NF3 (Pa-3) by DFT-HSE06 → calculated direct gap E_g^dir 8.96 eV
pyrochlore lanthanum stannate (211) surface by DFT-r2SCAN (remark: may be polar) → E_surf 1.77 J/m^2
Ca₄SnO₅ (I4, no. 79) by r²SCAN+rVV10 → ΔH_f -2.83 eV atom⁻¹
PoO2 (Pa-3) by DFT-r2SCAN → bulk modulus B_0 177 GPa
NaCl-type scandium antimonide, spin-orbit: if heavy by the bands' velocities (r²SCAN, with PBEsol's spin-orbit correction) → unscreened plasma frequency (r2SCAN, spin-orbit corrected where applicable) 2.58 eV
LiCu₂TaTe₄ (P-42m, no. 111), temperature: 300 by derived from AMSET without the carriers' screening of phonons (r²SCAN's bands fitted to HSE06's, with spin-orbit coupling), and from the phonons' Boltzmann equation (r²SCAN+rVV10) → peak p-type ZT at 600 K with the lattice thermal conductivity scaled from 300 K 0.38
Cs2Sn5Si3B16N16F24 (P1), gap: HSE06, wavelength: 589, thickness: 500 by DFT-r2SCAN → calculated E_P at the smallest direct gap 0.00 eV
delafossite CuRhO₂ (R-3m, no. 166), temperature: 600, bands: hse06, carriers: holes, doping: 21 by strained cells' levels (r²SCAN, without spin-orbit coupling) → hole deformation potential 3.2 eV
Zr3Mo3SiC5 (R3m) by r²SCAN with the coupling to phonons → r2SCAN Sommerfeld coefficient 13.97 mJ/(mol K²)
Be₂SeS (I-42d, no. 122) by r²SCAN+rVV10 → G 63 GPa, modulus of elasticity in tension 154 GPa
Co₃FeO₄ (Pm-3m, no. 221) by DFT-r2SCAN → bulk modulus B_0 194 GPa
CaDyTaWN₄ (Pmma, no. 51) by DFT-r2SCAN → density 11.14 g cm⁻³, DOS at the Fermi level 0.008 per eV per atom
K₃Na₂LiP₁₈ (P1, no. 1) by DFT-r2SCAN → V/N 25.7 Å³/atom
LuCuCdZnTe4 (R3m) by r²SCAN+rVV10 → calculated direct gap E_g^dir 1.19 eV
Cs₃SrBiZrTe₃ (P-1, no. 2) by DFT-r2SCAN → bulk modulus B_0 16 GPa
SmNiB₄ (111) surface (I4/mmm, no. 139), NM calculation by DFT-r2SCAN → E_surf 1.93 J/m^2